Calculated properties

Compound & System & Theory & Remark & Result \\
\hline
clean TiN(100) & reaction IMe → C5H8N2* (in which its C bonds to the surface's N; IMe = 1,3-dimethylimidazol-2-ylidene), cell footprint 1.16 nm² & RPBE//r2SCAN+rVV10 & r2SCAN+rVV10 missed its lab check on barriers & activation barrier (from the adsorbed state) 1.31 eV; transition-state energy (relative to the separated reactants) 1.09 eV \\
W(110) (clean surface) & reaction MoO2Cl2 → MoO2Cl* + Cl* at a full inhibitor layer of acetic acid (bound by AcOH → C2H3O2* + ½ H2; 7.4 per nm²), cell footprint 1.48 nm² & rev-vdW-DF2//r2SCAN+rVV10 & not checked against measurements; from a constrained structure, not a true saddle; the adsorbed precursor is ionized, so this holds only at about one per cell; the inhibitors move aside, over an unknown barrier & activation barrier (from the adsorbed state) 1.79 eV \\
silicon (100)-(2×1) with a single hydrogen on each dimer atom & etch step (*Si)SiI3 + I(g) → *Si• + SiI4(g) (I• breaking the last Si-Si back bond; once the site has reacted with 2 HI), simulation cell with a 1.18 nm² cross-section parallel to the surface & r2SCAN+rVV10 & this method missed its lab check on barriers; a barrierless path may exist; a lower path may exist; its electronic state is in doubt; other bonds change too; semilocal DFT tends to lower or remove radicals' barriers & activation barrier (from the adsorbed state) 1.31 eV; reverse barrier (from the adsorbed products) 2.20 eV \\
H-precovered 4H-SiC(0001) surface with bilayer steps, bare only where the reaction needs open sites & reaction SiH2Cl2(g) → SiHCl2* + H* (dissociative adsorption) at two neighbouring atoms of a step's edge (bare C and bare C), cell cross-section 2.62 nm² parallel to the surface & ωB97M-V//r2SCAN+rVV10 & r2SCAN+rVV10 missed its lab check on barriers; a spin crossing wasn't calculated & activation barrier (from the adsorbed state) 0.36 eV; transition-state energy (relative to the separated reactants) -0.01 eV; reverse barrier 4.14 eV; overall barrier (largest rise from any state to a later one) 0.36 eV \\
α-quartz SiO2(10-10) with 7.6 vicinal silanols per nm² & etch step (*O)3Si(OH) + HF(g) → (*O)3SiF + H2O(g) (HF replacing OH), computational cell spanning 1.31 nm² in the surface plane & RPBE//r2SCAN+rVV10 & r2SCAN+rVV10 missed its lab check on barriers & activation barrier (from the adsorbed state) 1.43 eV; transition-state energy (relative to the separated reactants) 1.11 eV; reverse barrier (from the adsorbed products) 1.51 eV \\
amorphous WO3 with 4.1 OH per nm² (a model of tungsten's native oxide) & reaction pyridine → C5H4N* + H* (by C-H scission), 1.46 nm² cell & r2SCAN+rVV10 & this method missed its lab check on barriers; a lower path may exist; one patch of a glass that a learned potential made & activation barrier (from the adsorbed state) 2.72 eV; transition-state energy (relative to the separated reactants) 1.50 eV \\
germanium (100) surface in the 2×1 reconstruction with one chlorine atom at each end of every dimer & etch step (*Ge)2(*GeCl)GeCl + H2O(g) + H2O(g) → (*Ge)2(*GeCl)Ge(OH) + HCl(g) + H2O(g) (H2O replacing Cl, with a second H2O as the proton's relay), computational cell spanning 1.28 nm² in the surface plane & r2SCAN+rVV10 & this method missed its lab check on barriers; a higher saddle may lie on the way; a lower path may exist; the saddle may be that of another motion & activation barrier (from the adsorbed state) 0.93 eV; transition-state energy (relative to the separated reactants) -0.19 eV; reverse barrier (from an intermediate) 0.18 eV; overall barrier (largest rise from any state to a later one, desorption included) 1.65 eV \\
NH$_{2}$/NH-terminated amorphous Si$_{3}$N$_{4}$ (4.3 NH$_{2}$/nm², 4.3 NH/nm²) & reaction NH2* + BuNH2 → C4H10N* + NH3 (BuNH2 = butylamine), cell footprint 1.16 nm² & rev-vdW-DF2//r2SCAN+rVV10 & r2SCAN+rVV10 missed its lab check on barriers; a higher saddle may lie on the way; its edge-sharing tetrahedra may be unusually reactive; one patch of a glass that a learned potential made; the slab has a lower form & activation barrier (from the adsorbed state) 1.69 eV; transition-state energy (relative to the separated reactants) 0.87 eV \\
otherwise H-covered Si(001)-2×1 & reaction Si2H6(g) → Si2H5* + H* (dissociative adsorption; Si2H5 goes to the Ge atom and H to the Si atom) at the two atoms of one dimer (bare Si and bare Ge), 2.36 nm² cell & r2SCAN+rVV10 & this method missed its lab check on barriers & activation barrier (from the adsorbed state) 0.22 eV; transition-state energy (relative to the separated reactants) -0.28 eV; reverse barrier 2.00 eV; overall barrier (largest rise from any state to a later one) 0.22 eV \\
rutile GeO$_{2}$(110) after surface fluorination to a terminal F coverage of 5.6/nm² and a bridging F coverage of 5.6/nm² & etch step *GeF + *O + HF(g) + H2O(g) → *GeF-F + *O-H + H2O(g) (HF splitting its H-F bond over GeF and O, with H2O as the proton's relay), simulation cell with a 1.07 nm² cross-section parallel to the surface & r2SCAN+rVV10 & not checked against measurements; a higher saddle may lie on the way; other bonds change too; sensitive to the slab's thickness & activation barrier (from the adsorbed state) 1.75 eV; transition-state energy (relative to the separated reactants) 0.81 eV; reverse barrier (from an intermediate) 0.04 eV; overall barrier (largest rise from any state to a later one, desorption included) 1.99 eV \\
bare MgO(100) & etch step *Mg + *OH + HCl(g) → *Mg-Cl + H2O(g) (HCl turning OH into H2O; once the site has reacted with 1 HCl), 1.41 nm² cell & RPBE//r2SCAN+rVV10 & not checked against measurements & activation barrier (from the adsorbed state) 0.96 eV; transition-state energy (relative to the separated reactants) 0.65 eV; overall barrier (largest rise from any state to a later one, desorption included) 0.96 eV \\
amorphous phase of Al$_{2}$O$_{3}$ & reaction Al-O + NH3 → Al-NH2 + H-O of one molecule with one Al-O bond, at a typical 1.82 Å bond making Al–O–Al angles of 118° and 132°, target Al bonded to 5 O, leaving O to 3 Al & r2SCAN+rVV10 & barely checked against measurements; a learned potential made the glass; other bonds change too; probably about 0.2 eV too low, to judge by coupled cluster on molecules; the search is unsure in glasses with a metal; includes the molecule's move from another atom, where it may react more easily; the attacked bond doesn't fully break & activation barrier (from the molecule's lowest state beside the bond) 0.75 eV \\